First-principles data

Within r2SCAN+rVV10, a substrate-free ZrO2 film 5 cation layers thick, cut parallel to the (-111) plane of the monoclinic P21/c crystal (with 1 HCl taken up on each face per 44 Å² cell) (remark: not checked against measurements) is found to have a tensile surface stress along the 6.76 Å in-plane lattice vector (compression negative) of 2.55 N/m, a tension-positive surface stress at right angles to the cell's 6.76 Å side of 2.15 N/m and a magnitude of the surface shear stress along the 6.76 Å cell edge of 0.49 N/m.